2H-CuYO2, +2.4% biaxial strain in the (10-10) plane by DFT (r2SCAN) => average electron effective mass 0.71 mₑ
CaSb [P63/mmc] by DFT (PBEsol) => computed bandgap 0.00 eV